First-principles data

[r2SCAN meta-GGA] cristobalite-type boron phosphate: E_f = -2.45 eV per atom